Formula  Symmetry  Case  Functional  Remark  Result
Sc5SiS5 (100) surface  C2/m  film 16.5 angstroms in thickness  r²SCAN+D3(BJ)  -  average DOS within approximately ±0.2 eV of the Fermi level 0.317 states/eV per atom
Zr2Ir intermetallic  I4/mcm  -  r2SCAN  -  average DOS within approximately ±0.2 eV of the Fermi level 0.978 states/eV per atom
BiSb2GaSe6  -  2D sheet  HSE06  -  calculated largest spacing between adjacent energy levels near the Fermi level 1.041 eV; calculated ε(lowest unoccupied) − ε(highest occupied) 1.041 eV
alpha-Zn3V2O8  -  -  LDA  doubtful: it includes the strain energy of another functional's geometry  formation energy from the elements -2.2 eV/atom
Ba6SiGeO2  I-42m  -  r2SCAN  -  formation energy from the elements -1.5 eV/atom
cesium manganese fluoride Cs2MnF5  P4/mmm  substitutional Mg on the Mn site, 1 in every 4 substituted  r2SCAN  not the ground state  total magnetization of the cell 11 Bohr magnetons; maximum local spin moment 3.321 Bohr magnetons
orthorhombic LaYO3  -  substitutional Pb on the Y site, 1 in every 8 substituted  r2SCAN  -  cell length a 6.110 Å; cell length b 8.552 Å; lattice constant c 5.891 Å; mean dopant-site bond length (CN = 6) 2.338 Å; volumetric strain based on volume per atom 0.757 %
VW3CN3  P3m1  -  PBEsol  -  average DOS within approximately ±0.2 eV of the Fermi level 0.429 states/eV per atom; arithmetic mean of the Voigt and Reuss shear moduli 213.5 GPa; Young's modulus (Voigt–Reuss–Hill average) 540.5 GPa; second-order elastic constant C11 685.1 GPa; second-order elastic constant C12 190.5 GPa; second-order elastic constant C13 234.9 GPa
TaSe2H  R3m  neutral Se vacancy defect (site 2 of 2), relative to the pure elements, supercell of 28 atoms  r²SCAN+D3(BJ)  -  formation enthalpy 2.8 eV
lanthanum copper silicide La2Cu3Si  P6_3/mmc  -  PET-MAD-S 1.6 (machine-learned potential)  -  lowest zone-center optical phonon frequency (negative if imaginary) 73.62 1/cm
Pd2Au3In2  C2/m  (001) surface, 13.2 Å film  PBEsol  -  work function Φ 4.8 eV
HfSnS3Se  P-1  substitutional As on the S site (site 1 of 3), 1 in every 12 substituted  optB86b-vdW  doubtful: it includes the strain energy of another functional's geometry  ΔE_sub 2.0 eV